Relaxed structures from a DFT study of Ar on Nb's site at the 1/2⟨111⟩ screw dislocation in Nb (Im-3m)

They can include metastable forms and reference structures, such as a clean host or a free molecule. Learned potentials proposed many of the starting structures, and made any amorphous part.

The defect in the dipole's cell (ArNb404), relaxed in PBEsol with the first 216 atoms held:
405
Lattice="20.0833 -20.8592 1.4861 20.0833 20.8592 -1.4861 0 0 8.5031" pbc="T T T"
Nb 20.99 17.399 -1.175
Nb 15.645 8.146 -0.403
Nb 23.69 12.772 -0.394
Nb 19.699 5.807 -0.261
Nb 19.711 10.424 -0.332
Nb 19.703 15.042 -0.294
Nb 15.62 3.591 -0.241
Nb 6.013 5.881 -0.106
Nb 15.473 -1.025 0.122
Nb 10.142 3.651 0.221
Nb 10.147 8.156 0.206
Nb 4.822 -1.022 0.353
Nb 26.31 12.783 0.428
Nb 14.277 5.873 0.534
Nb 14.278 10.423 0.451
Nb 11.457 -8.085 0.644
Nb 11.462 -3.385 0.558
Nb 18.362 8.129 0.621
Nb 22.372 10.425 0.586
Nb 18.365 12.718 0.604
Nb 22.359 15.099 0.624
Nb 8.775 1.329 0.714
Nb 4.669 3.598 0.686
Nb 18.316 3.533 0.764
Nb 7.535 -5.726 0.917
Nb 14.212 1.311 0.86
Nb 18.139 -1.093 1.017
Nb 8.76 5.883 1.038
Nb 18.024 -5.757 1.225
Nb 3.562 -3.392 1.203
Nb 7.447 -1.036 1.178
Nb 22.016 -12.722 1.275
Nb 18.009 -10.43 1.293
Nb 22.019 -8.134 1.258
Nb 14.088 -3.372 1.294
Nb 12.903 8.155 1.34
Nb 26.103 -10.428 1.428
Nb 14.072 -8.076 1.438
Nb 3.401 1.272 1.47
Nb 12.898 3.611 1.486
Nb 17.011 10.423 1.508
Nb 24.991 15.132 1.475
Nb 17.003 5.857 1.586
Nb 21.045 8.102 1.573
Nb 21.047 12.747 1.558
Nb 10.148 -5.739 1.67
Nb 10.145 -1.034 1.655
Nb 20.99 17.399 1.659
Nb 16.892 1.268 1.823
Nb 7.389 3.617 1.793
Nb 6.207 -3.37 2.03
Nb 20.682 -5.812 2.14
Nb 16.736 -3.391 2.119
Nb 12.847 -1.041 2.131
Nb 20.678 -15.047 2.173
Nb 20.67 -10.429 2.211
Nb 11.53 5.879 2.225
Nb 24.733 -12.705 2.3
Nb 16.692 -8.084 2.259
Nb 2.158 -1.094 2.29
Nb 12.761 -5.727 2.421
Nb 6.077 1.315 2.434
Nb 15.645 8.146 2.431
Nb 23.69 12.772 2.44
Nb 19.711 10.424 2.502
Nb 19.703 15.042 2.541
Nb 11.511 1.324 2.578
Nb 15.62 3.591 2.593
Nb 19.699 5.807 2.573
Nb 8.84 -8.084 2.707
Nb 6.013 5.881 2.729
Nb 8.831 -3.384 2.768
Nb 19.394 -3.457 3.008
Nb 15.473 -1.025 2.956
Nb 10.147 8.156 3.04
Nb 19.336 -8.107 3.14
Nb 10.142 3.651 3.055
Nb 23.371 -14.994 3.162
Nb 19.334 -12.752 3.156
Nb 23.37 -10.428 3.205
Nb 15.388 -5.726 3.211
Nb 4.822 -1.022 3.187
Nb 14.278 10.423 3.285
Nb 26.31 12.783 3.262
Nb 27.473 -12.699 3.39
Nb 11.462 -3.385 3.392
Nb 14.277 5.873 3.369
Nb 22.372 10.425 3.42
Nb 18.365 12.718 3.439
Nb 11.457 -8.085 3.478
Nb 8.775 1.329 3.548
Nb 4.669 3.598 3.52
Nb 18.362 8.129 3.456
Nb 22.359 15.099 3.459
Nb 18.316 3.533 3.599
Nb 14.212 1.311 3.694
Nb 7.535 -5.726 3.752
Nb 18.139 -1.093 3.851
Nb 8.76 5.883 3.872
Nb 22.059 -17.322 4
Nb 3.562 -3.392 4.038
Nb 7.447 -1.036 4.012
Nb 22.016 -12.722 4.109
Nb 18.009 -10.43 4.128
Nb 22.019 -8.134 4.092
Nb 18.024 -5.757 4.059
Nb 14.088 -3.372 4.128
Nb 12.903 8.155 4.175
Nb 26.103 -10.428 4.262
Nb 14.072 -8.076 4.272
Nb 3.401 1.272 4.305
Nb 12.898 3.611 4.321
Nb 17.011 10.423 4.342
Nb 24.991 15.132 4.309
Nb 17.003 5.857 4.421
Nb 21.044 8.102 4.407
Nb 21.047 12.747 4.392
Nb 10.148 -5.739 4.504
Nb 10.145 -1.034 4.489
Nb 20.99 17.399 4.494
Nb 7.389 3.617 4.627
Nb 16.892 1.268 4.657
Nb 6.207 -3.37 4.864
Nb 20.678 -15.047 5.007
Nb 20.67 -10.429 5.046
Nb 20.682 -5.812 4.975
Nb 16.736 -3.391 4.953
Nb 12.847 -1.041 4.966
Nb 24.733 -12.705 5.135
Nb 16.692 -8.084 5.093
Nb 2.158 -1.094 5.124
Nb 11.53 5.879 5.059
Nb 12.761 -5.727 5.255
Nb 6.077 1.315 5.268
Nb 15.645 8.146 5.265
Nb 19.711 10.424 5.336
Nb 23.69 12.772 5.275
Nb 11.511 1.324 5.412
Nb 15.62 3.591 5.428
Nb 19.699 5.807 5.407
Nb 19.703 15.042 5.375
Nb 8.84 -8.084 5.541
Nb 8.831 -3.384 5.602
Nb 6.013 5.881 5.563
Nb 19.394 -3.457 5.843
Nb 15.473 -1.025 5.79
Nb 10.142 3.651 5.89
Nb 10.147 8.156 5.874
Nb 23.371 -14.994 5.996
Nb 19.334 -12.752 5.99
Nb 23.37 -10.427 6.039
Nb 19.336 -8.107 5.975
Nb 15.388 -5.726 6.045
Nb 4.822 -1.022 6.022
Nb 14.278 10.423 6.12
Nb 26.31 12.783 6.096
Nb 27.473 -12.699 6.225
Nb 11.462 -3.385 6.226
Nb 14.277 5.873 6.203
Nb 11.457 -8.085 6.313
Nb 18.362 8.129 6.29
Nb 22.372 10.425 6.254
Nb 18.365 12.718 6.273
Nb 22.359 15.099 6.293
Nb 8.775 1.329 6.382
Nb 18.316 3.533 6.433
Nb 4.669 3.598 6.355
Nb 14.212 1.311 6.529
Nb 7.535 -5.726 6.586
Nb 18.139 -1.093 6.686
Nb 8.76 5.883 6.706
Nb 22.059 -17.322 6.834
Nb 7.447 -1.036 6.847
Nb 22.016 -12.722 6.943
Nb 22.019 -8.134 6.926
Nb 18.024 -5.757 6.894
Nb 3.562 -3.392 6.872
Nb 18.009 -10.43 6.962
Nb 14.088 -3.372 6.962
Nb 12.903 8.155 7.009
Nb 26.103 -10.428 7.097
Nb 14.072 -8.075 7.106
Nb 3.401 1.272 7.139
Nb 24.991 15.132 7.143
Nb 12.898 3.611 7.155
Nb 21.045 8.102 7.242
Nb 17.011 10.423 7.177
Nb 21.047 12.747 7.226
Nb 10.148 -5.739 7.339
Nb 10.145 -1.034 7.324
Nb 17.003 5.857 7.255
Nb 16.892 1.268 7.491
Nb 7.389 3.617 7.461
Nb 6.207 -3.37 7.699
Nb 20.678 -15.047 7.841
Nb 20.682 -5.812 7.809
Nb 16.736 -3.391 7.787
Nb 12.847 -1.041 7.8
Nb 20.67 -10.429 7.88
Nb 16.692 -8.084 7.927
Nb 11.53 5.879 7.894
Nb 24.733 -12.705 7.969
Nb 2.158 -1.094 7.958
Nb 12.761 -5.727 8.089
Nb 6.077 1.315 8.103
Nb 11.511 1.324 8.247
Nb 8.84 -8.084 8.375
Nb 8.831 -3.384 8.437
Nb 19.394 -3.457 8.677
Nb 23.371 -14.994 8.831
Nb 19.334 -12.752 8.824
Nb 19.336 -8.107 8.809
Nb 23.37 -10.427 8.874
Nb 15.388 -5.726 8.88
Nb 27.473 -12.699 9.059
Nb 22.059 -17.322 9.669
Nb 11.527 10.426 -0.656
Nb 27.619 10.43 -0.592
Nb 23.691 8.079 -0.376
Nb 15.65 12.7 -0.427
Nb 23.639 3.388 -0.216
Nb 34.186 3.365 -0.195
Nb 19.567 1.177 -0.064
Nb 19.573 19.676 -0.139
Ar 30.242 0.715 0.229
Nb 30.234 5.734 0.208
Nb 27.482 -3.611 0.41
Nb 36.985 -1.278 0.38
Nb 26.311 8.074 0.441
Nb 32.96 1.07 0.584
Nb 26.281 3.367 0.627
Nb 36.827 3.388 0.651
Nb 22.355 5.753 0.661
Nb 18.322 17.317 0.698
Nb 31.618 -5.89 0.836
Nb 22.233 1.086 0.888
Nb 32.844 5.721 0.932
Nb 22.064 -3.54 1.127
Nb 31.605 -1.361 1.114
Nb 26.163 -1.311 1.073
Nb 18.025 -15.104 1.247
Nb 35.711 -3.595 1.168
Nb 28.928 8.085 1.234
Nb 28.908 3.386 1.347
Nb 12.909 12.694 1.319
Nb 14.07 -12.785 1.45
Nb 26.105 -5.879 1.352
Nb 25.002 10.426 1.44
Nb 35.578 1.031 1.486
Nb 24.99 5.721 1.516
Nb 17.007 14.992 1.544
Nb 10.15 -10.43 1.682
Nb 30.234 -8.161 1.672
Nb 30.251 -3.641 1.659
Nb 20.981 3.453 1.715
Nb 24.889 1.025 1.79
Nb 20.813 -19.682 2.005
Nb 34.366 -5.886 1.97
Nb 20.806 -1.186 1.955
Nb 31.562 3.416 1.953
Nb 31.539 8.077 2.004
Nb 24.755 -3.59 2.144
Nb 34.278 -1.305 2.198
Nb 11.527 10.426 2.178
Nb 27.616 10.429 2.243
Nb 16.69 -12.778 2.268
Nb 24.738 -8.148 2.288
Nb 28.804 -1.426 2.303
Nb 27.612 5.732 2.309
Nb 38.221 1.086 2.402
Nb 15.65 12.699 2.407
Nb 12.763 -10.43 2.47
Nb 28.855 -10.43 2.534
Nb 28.856 -5.889 2.496
Nb 23.69 8.082 2.458
Nb 23.633 3.385 2.62
Nb 34.177 3.363 2.642
Nb 27.457 1.017 2.708
Nb 19.581 19.675 2.692
Nb 19.568 1.176 2.775
Nb 32.995 -3.628 2.89
Nb 23.478 -1.271 2.921
Nb 19.395 -17.405 3.045
Nb 30.216 5.726 3.037
Nb 23.379 -5.861 3.133
Nb 30.14 1.048 3.089
Nb 15.387 -15.137 3.224
Nb 36.977 -1.281 3.211
Nb 15.379 -10.433 3.275
Nb 27.472 -3.623 3.268
Nb 26.313 8.069 3.282
Nb 27.479 -8.161 3.376
Nb 32.89 1.032 3.418
Nb 26.274 3.376 3.468
Nb 36.828 3.388 3.486
Nb 22.358 5.753 3.496
Nb 18.324 17.319 3.533
Nb 31.62 -5.894 3.673
Nb 22.234 1.085 3.721
Nb 32.847 5.727 3.783
Nb 26.148 -1.318 3.936
Nb 31.591 -1.339 3.9
Nb 35.721 -3.598 3.995
Nb 22.063 -3.536 3.963
Nb 18.024 -15.104 4.079
Nb 28.929 8.08 4.071
Nb 26.105 -5.877 4.187
Nb 28.912 3.375 4.171
Nb 12.907 12.693 4.154
Nb 14.069 -12.786 4.28
Nb 35.572 1.019 4.303
Nb 25.002 10.427 4.274
Nb 24.991 5.717 4.354
Nb 17.009 14.991 4.381
Nb 10.148 -10.433 4.517
Nb 30.234 -8.166 4.508
Nb 30.239 -3.644 4.493
Nb 20.98 3.451 4.549
Nb 24.898 1.021 4.648
Nb 20.815 -19.682 4.835
Nb 34.368 -5.884 4.811
Nb 20.804 -1.183 4.792
Nb 31.558 3.374 4.761
Nb 31.538 8.079 4.838
Nb 24.753 -3.59 4.987
Nb 34.327 -1.323 5.03
Nb 11.527 10.426 5.014
Nb 16.692 -12.776 5.102
Nb 24.735 -8.152 5.122
Nb 28.889 -1.338 5.076
Nb 27.622 5.728 5.138
Nb 27.618 10.428 5.078
Nb 38.232 1.084 5.231
Nb 15.647 12.702 5.243
Nb 12.765 -10.431 5.303
Nb 28.854 -5.891 5.327
Nb 23.689 8.08 5.294
Nb 28.854 -10.431 5.369
Nb 27.58 1.037 5.531
Nb 23.637 3.387 5.453
Nb 34.194 3.373 5.467
Nb 19.578 19.672 5.529
Nb 19.564 1.177 5.609
Nb 33.004 -3.628 5.716
Nb 23.494 -1.278 5.756
Nb 19.4 -17.406 5.879
Nb 30.335 1.046 5.855
Nb 30.253 5.726 5.882
Nb 23.382 -5.86 5.969
Nb 36.994 -1.275 6.046
Nb 15.393 -15.141 6.055
Nb 15.38 -10.431 6.108
Nb 27.481 -3.624 6.093
Nb 26.312 8.074 6.114
Nb 27.477 -8.16 6.212
Nb 33.014 1.012 6.24
Nb 26.291 3.365 6.294
Nb 36.831 3.385 6.318
Nb 22.356 5.752 6.331
Nb 18.324 17.315 6.37
Nb 31.617 -5.891 6.504
Nb 22.245 1.086 6.551
Nb 32.855 5.731 6.611
Nb 31.673 -1.426 6.672
Nb 35.72 -3.597 6.839
Nb 22.065 -3.537 6.799
Nb 26.197 -1.301 6.769
Nb 18.022 -15.104 6.915
Nb 28.928 8.078 6.905
Nb 26.106 -5.879 7.028
Nb 28.909 3.417 6.979
Nb 12.909 12.693 6.987
Nb 14.069 -12.79 7.113
Nb 25.003 10.425 7.107
Nb 35.579 1.022 7.162
Nb 24.996 5.722 7.185
Nb 17.011 14.991 7.212
Nb 10.151 -10.433 7.349
Nb 30.235 -8.16 7.343
Nb 30.227 -3.64 7.326
Nb 20.984 3.452 7.383
Nb 24.891 1.033 7.466
Nb 34.368 -5.886 7.646
Nb 20.811 -1.182 7.623
Nb 31.56 3.383 7.587
Nb 20.811 -19.682 7.67
Nb 31.538 8.084 7.674
Nb 24.763 -3.588 7.814
Nb 16.691 -12.775 7.938
Nb 28.872 -1.358 7.862
Nb 34.313 -1.315 7.893
Nb 24.736 -8.151 7.957
Nb 27.623 5.723 7.989
Nb 12.766 -10.43 8.138
Nb 38.234 1.086 8.065
Nb 28.855 -10.43 8.204
Nb 28.855 -5.887 8.163
Nb 27.513 1.077 8.365
Nb 32.995 -3.615 8.573
Nb 23.486 -1.274 8.587
Nb 19.398 -17.403 8.713
Nb 23.377 -5.861 8.804
Nb 15.392 -15.137 8.893
Nb 15.38 -10.431 8.942
Nb 27.477 -8.161 9.047

The defect in the dipole's cell (ArNb404), relaxed in PBEsol with the first 222 atoms held:
405
Lattice="20.0833 -20.8592 1.4861 20.0833 20.8592 -1.4861 0 0 8.5031" pbc="T T T"
Nb 20.99 17.399 -1.175
Nb 11.526 10.426 -0.655
Nb 15.645 8.146 -0.403
Nb 15.648 12.7 -0.422
Nb 23.69 12.772 -0.394
Nb 19.711 10.424 -0.332
Nb 19.703 15.042 -0.294
Nb 15.62 3.591 -0.241
Nb 6.013 5.881 -0.106
Nb 19.572 19.676 -0.13
Nb 15.473 -1.025 0.122
Nb 10.142 3.651 0.221
Nb 10.147 8.156 0.206
Nb 4.822 -1.022 0.353
Nb 26.31 12.783 0.428
Nb 14.277 5.873 0.534
Nb 14.278 10.423 0.451
Nb 11.457 -8.085 0.644
Nb 11.462 -3.385 0.558
Nb 18.362 8.129 0.621
Nb 18.365 12.718 0.604
Nb 22.359 15.099 0.624
Nb 8.775 1.329 0.714
Nb 4.669 3.598 0.686
Nb 18.322 17.317 0.713
Nb 7.535 -5.726 0.917
Nb 14.212 1.311 0.86
Nb 8.76 5.883 1.038
Nb 18.024 -5.757 1.225
Nb 3.562 -3.392 1.203
Nb 7.447 -1.036 1.178
Nb 18.022 -15.104 1.255
Nb 22.016 -12.722 1.275
Nb 18.009 -10.43 1.293
Nb 14.088 -3.372 1.294
Nb 12.903 8.155 1.34
Nb 26.103 -10.428 1.428
Nb 14.072 -8.076 1.438
Nb 3.401 1.272 1.47
Nb 12.898 3.611 1.486
Nb 17.011 10.423 1.508
Nb 24.991 15.132 1.475
Nb 17.003 5.857 1.586
Nb 21.047 12.747 1.558
Nb 17.01 14.989 1.551
Nb 10.148 -5.739 1.67
Nb 10.145 -1.034 1.655
Nb 20.99 17.399 1.659
Nb 7.389 3.617 1.793
Nb 20.809 -19.681 2.008
Nb 6.207 -3.37 2.03
Nb 16.736 -3.391 2.119
Nb 12.847 -1.041 2.131
Nb 20.678 -15.047 2.173
Nb 20.67 -10.429 2.211
Nb 11.53 5.879 2.225
Nb 11.526 10.426 2.18
Nb 16.691 -12.777 2.273
Nb 24.733 -12.705 2.3
Nb 16.692 -8.084 2.259
Nb 2.158 -1.094 2.29
Nb 12.761 -5.727 2.421
Nb 6.077 1.315 2.434
Nb 15.645 8.146 2.431
Nb 15.648 12.7 2.413
Nb 23.69 12.772 2.44
Nb 28.855 -10.43 2.534
Nb 19.711 10.424 2.502
Nb 19.703 15.042 2.541
Nb 11.511 1.324 2.578
Nb 15.62 3.591 2.593
Nb 8.84 -8.084 2.707
Nb 6.013 5.881 2.729
Nb 19.572 19.676 2.705
Nb 8.831 -3.384 2.768
Nb 15.473 -1.025 2.956
Nb 10.147 8.156 3.04
Nb 19.392 -17.403 3.054
Nb 19.336 -8.107 3.14
Nb 10.142 3.651 3.055
Nb 23.371 -14.994 3.162
Nb 19.334 -12.752 3.156
Nb 23.37 -10.428 3.205
Nb 15.388 -5.726 3.211
Nb 4.822 -1.022 3.187
Nb 15.38 -10.431 3.275
Nb 14.278 10.423 3.285
Nb 26.31 12.783 3.262
Nb 27.473 -12.699 3.39
Nb 11.462 -3.385 3.392
Nb 14.277 5.873 3.369
Nb 18.365 12.718 3.439
Nb 11.457 -8.085 3.478
Nb 8.775 1.329 3.548
Nb 4.669 3.598 3.52
Nb 18.362 8.129 3.456
Nb 22.359 15.099 3.459
Nb 18.322 17.317 3.547
Nb 14.212 1.311 3.694
Nb 7.535 -5.726 3.752
Nb 8.76 5.883 3.872
Nb 22.059 -17.322 4
Nb 3.562 -3.392 4.038
Nb 7.447 -1.036 4.012
Nb 18.022 -15.104 4.089
Nb 22.016 -12.722 4.109
Nb 18.009 -10.43 4.128
Nb 18.024 -5.757 4.059
Nb 14.088 -3.372 4.128
Nb 12.903 8.155 4.175
Nb 26.103 -10.428 4.262
Nb 14.072 -8.076 4.272
Nb 3.401 1.272 4.305
Nb 12.898 3.611 4.321
Nb 17.011 10.423 4.342
Nb 24.991 15.132 4.309
Nb 17.003 5.857 4.421
Nb 21.047 12.747 4.392
Nb 17.01 14.989 4.386
Nb 10.148 -5.739 4.504
Nb 10.145 -1.034 4.489
Nb 20.99 17.399 4.494
Nb 7.389 3.617 4.627
Nb 20.809 -19.681 4.843
Nb 6.207 -3.37 4.864
Nb 20.678 -15.047 5.007
Nb 20.67 -10.429 5.046
Nb 16.736 -3.391 4.953
Nb 12.847 -1.041 4.966
Nb 11.526 10.426 5.014
Nb 16.691 -12.777 5.107
Nb 24.733 -12.705 5.135
Nb 16.692 -8.084 5.093
Nb 2.158 -1.094 5.124
Nb 11.53 5.879 5.059
Nb 15.648 12.7 5.247
Nb 12.761 -5.727 5.255
Nb 6.077 1.315 5.268
Nb 15.645 8.146 5.265
Nb 19.711 10.424 5.336
Nb 23.69 12.772 5.275
Nb 28.855 -10.43 5.368
Nb 11.511 1.324 5.412
Nb 15.62 3.591 5.428
Nb 19.703 15.042 5.375
Nb 8.84 -8.084 5.541
Nb 19.572 19.676 5.539
Nb 8.831 -3.384 5.602
Nb 6.013 5.881 5.563
Nb 15.473 -1.025 5.79
Nb 19.392 -17.404 5.888
Nb 10.142 3.651 5.89
Nb 10.147 8.156 5.874
Nb 23.371 -14.994 5.996
Nb 19.334 -12.752 5.99
Nb 23.37 -10.427 6.039
Nb 19.336 -8.107 5.975
Nb 15.388 -5.726 6.045
Nb 4.822 -1.022 6.022
Nb 15.38 -10.431 6.11
Nb 14.278 10.423 6.12
Nb 26.31 12.783 6.096
Nb 27.473 -12.699 6.225
Nb 11.462 -3.385 6.226
Nb 14.277 5.873 6.203
Nb 11.457 -8.085 6.313
Nb 18.362 8.129 6.29
Nb 18.365 12.718 6.273
Nb 22.359 15.099 6.293
Nb 8.775 1.329 6.382
Nb 4.669 3.598 6.355
Nb 18.322 17.317 6.382
Nb 14.212 1.311 6.529
Nb 7.535 -5.726 6.586
Nb 8.76 5.883 6.706
Nb 22.059 -17.322 6.834
Nb 7.447 -1.036 6.847
Nb 18.022 -15.104 6.923
Nb 22.016 -12.722 6.943
Nb 18.024 -5.757 6.894
Nb 3.562 -3.392 6.872
Nb 18.009 -10.43 6.962
Nb 14.088 -3.372 6.962
Nb 12.903 8.155 7.009
Nb 26.103 -10.428 7.097
Nb 14.072 -8.075 7.106
Nb 3.401 1.272 7.139
Nb 24.991 15.132 7.143
Nb 12.898 3.611 7.155
Nb 17.011 10.423 7.177
Nb 21.047 12.747 7.226
Nb 17.01 14.989 7.22
Nb 10.148 -5.739 7.339
Nb 10.145 -1.034 7.324
Nb 17.003 5.857 7.255
Nb 7.389 3.617 7.461
Nb 20.809 -19.681 7.677
Nb 6.207 -3.37 7.699
Nb 20.678 -15.047 7.841
Nb 16.736 -3.391 7.787
Nb 12.847 -1.041 7.8
Nb 16.691 -12.777 7.942
Nb 20.67 -10.429 7.88
Nb 16.692 -8.084 7.927
Nb 11.53 5.879 7.894
Nb 24.733 -12.705 7.969
Nb 2.158 -1.094 7.958
Nb 12.761 -5.727 8.089
Nb 6.077 1.315 8.103
Nb 28.855 -10.43 8.202
Nb 11.511 1.324 8.247
Nb 8.84 -8.084 8.375
Nb 8.831 -3.384 8.437
Nb 19.392 -17.403 8.723
Nb 23.371 -14.994 8.831
Nb 19.334 -12.752 8.824
Nb 19.336 -8.107 8.809
Nb 15.38 -10.431 8.944
Nb 23.37 -10.427 8.874
Nb 15.388 -5.726 8.88
Nb 27.473 -12.699 9.059
Nb 22.059 -17.322 9.669
Nb 27.622 10.439 -0.619
Nb 23.683 8.101 -0.425
Nb 19.693 5.809 -0.274
Nb 19.559 1.172 -0.053
Nb 28.912 -1.364 0.114
Nb 23.473 -1.257 0.113
Nb 30.216 5.717 0.061
Nb 36.979 -1.266 0.398
Nb 26.309 8.103 0.385
Nb 26.261 3.412 0.453
Nb 27.487 -8.152 0.594
Nb 27.53 -3.622 0.647
Nb 32.912 0.998 0.553
Nb 36.824 3.385 0.641
Nb 22.347 5.767 0.618
Nb 22.368 10.433 0.574
Nb 18.31 3.532 0.764
Nb 31.633 -5.9 0.933
Nb 22.22 1.089 0.857
Nb 32.84 5.696 0.865
Nb 18.134 -1.1 1.027
Nb 28.915 3.421 1.062
Nb 35.711 -3.601 1.202
Nb 22.054 -3.533 1.171
Nb 31.586 -1.323 1.225
Nb 28.922 8.081 1.162
Nb 22.027 -8.125 1.277
Nb 26.108 -1.393 1.324
Nb 12.913 12.687 1.347
Nb 14.067 -12.802 1.414
Nb 24.978 5.761 1.43
Nb 24.999 10.439 1.414
Nb 26.123 -5.865 1.462
Nb 35.556 1.019 1.47
Nb 21.04 8.11 1.556
Nb 10.152 -10.437 1.656
Nb 30.244 -8.167 1.725
Nb 31.533 3.348 1.744
Nb 20.975 3.452 1.695
Nb 24.789 1.054 1.781
Nb 16.891 1.264 1.826
Nb 30.276 -3.635 1.879
Nb 34.37 -5.898 2.011
Nb 20.794 -1.194 1.977
Nb 31.536 8.06 1.95
Nb 20.685 -5.812 2.163
Nb 34.291 -1.333 2.248
Nb 27.464 1.07 2.184
Nb 27.585 5.74 2.168
Nb 27.62 10.436 2.217
Nb 24.743 -8.144 2.322
Nb 24.759 -3.584 2.273
Nb 38.228 1.089 2.409
Nb 23.685 8.095 2.416
Nb 12.763 -10.443 2.453
Nb 30.226 1.03 2.494
Nb 28.881 -5.889 2.63
Nb 34.182 3.343 2.581
Nb 23.623 3.421 2.559
Nb 19.696 5.809 2.562
Nb 19.56 1.17 2.78
Nb 28.889 -1.339 2.904
Nb 30.218 5.722 2.913
Nb 33.01 -3.627 2.995
Nb 19.385 -3.463 3.026
Nb 23.457 -1.266 2.975
Nb 15.388 -15.149 3.193
Nb 23.387 -5.841 3.18
Nb 36.986 -1.267 3.229
Nb 26.31 8.097 3.221
Nb 26.265 3.401 3.279
Nb 27.487 -8.156 3.429
Nb 32.906 0.986 3.372
Nb 22.368 10.433 3.408
Nb 27.518 -3.626 3.482
Nb 36.828 3.384 3.474
Nb 22.347 5.764 3.456
Nb 18.308 3.531 3.598
Nb 22.228 1.085 3.714
Nb 32.846 5.693 3.697
Nb 31.634 -5.897 3.773
Nb 18.131 -1.097 3.865
Nb 28.911 3.377 3.87
Nb 35.713 -3.599 4.037
Nb 22.052 -3.533 4.015
Nb 28.922 8.082 3.995
Nb 22.024 -8.129 4.111
Nb 26.189 -1.307 4.093
Nb 31.634 -1.341 4.057
Nb 14.069 -12.801 4.247
Nb 25 10.437 4.25
Nb 12.91 12.69 4.182
Nb 26.12 -5.869 4.293
Nb 35.566 1.017 4.299
Nb 24.988 5.758 4.259
Nb 21.04 8.109 4.392
Nb 10.154 -10.438 4.489
Nb 20.978 3.455 4.527
Nb 30.243 -8.168 4.56
Nb 24.912 1.072 4.602
Nb 31.55 3.358 4.569
Nb 30.286 -3.635 4.705
Nb 16.886 1.266 4.661
Nb 34.372 -5.899 4.848
Nb 20.81 -1.2 4.812
Nb 31.537 8.056 4.783
Nb 27.657 1.056 4.946
Nb 20.688 -5.812 5
Nb 27.622 5.739 5.013
Nb 27.623 10.436 5.049
Nb 24.767 -3.586 5.098
Nb 34.307 -1.326 5.084
Nb 24.742 -8.143 5.158
Nb 38.223 1.088 5.243
Nb 23.684 8.1 5.248
Nb 12.764 -10.441 5.286
Nb 30.35 1.008 5.319
Nb 34.185 3.341 5.413
Nb 23.64 3.41 5.385
Nb 19.694 5.809 5.396
Nb 28.879 -5.887 5.461
Nb 19.571 1.171 5.61
Nb 28.976 -1.428 5.681
Nb 30.226 5.725 5.741
Nb 33.01 -3.626 5.838
Nb 23.507 -1.25 5.808
Nb 19.387 -3.464 5.861
Nb 15.386 -15.149 6.029
Nb 23.388 -5.843 6.022
Nb 36.983 -1.27 6.066
Nb 26.261 3.441 6.086
Nb 26.308 8.095 6.055
Nb 32.915 0.99 6.23
Nb 22.369 10.432 6.242
Nb 27.487 -8.152 6.264
Nb 27.507 -3.624 6.314
Nb 36.826 3.386 6.308
Nb 22.353 5.768 6.287
Nb 18.313 3.531 6.432
Nb 22.221 1.097 6.532
Nb 32.846 5.697 6.534
Nb 31.634 -5.899 6.608
Nb 18.139 -1.096 6.695
Nb 28.913 3.385 6.694
Nb 22.063 -3.53 6.843
Nb 28.922 8.087 6.832
Nb 22.025 -8.128 6.947
Nb 35.713 -3.604 6.873
Nb 26.179 -1.324 6.875
Nb 31.621 -1.336 6.922
Nb 12.912 12.687 7.015
Nb 14.069 -12.799 7.083
Nb 26.122 -5.865 7.13
Nb 35.568 1.018 7.133
Nb 24.99 5.752 7.109
Nb 25.001 10.44 7.083
Nb 21.041 8.108 7.225
Nb 10.155 -10.437 7.324
Nb 30.244 -8.168 7.393
Nb 24.843 1.113 7.436
Nb 31.544 3.35 7.409
Nb 20.98 3.456 7.362
Nb 16.889 1.265 7.491
Nb 30.277 -3.625 7.563
Nb 20.804 -1.197 7.643
Nb 31.537 8.06 7.623
Nb 34.374 -5.899 7.679
Nb 20.683 -5.812 7.834
Ar 27.549 0.734 7.802
Nb 27.604 5.747 7.841
Nb 24.77 -3.57 7.919
Nb 34.3 -1.329 7.921
Nb 24.742 -8.144 7.993
Nb 12.765 -10.441 8.12
Nb 38.226 1.089 8.082
Nb 30.293 1.071 8.163
Nb 34.181 3.343 8.249
Nb 23.631 3.412 8.22
Nb 28.879 -5.885 8.297
Nb 33.001 -3.625 8.671
Nb 19.386 -3.466 8.693
Nb 23.387 -5.843 8.847
Nb 15.389 -15.149 8.864
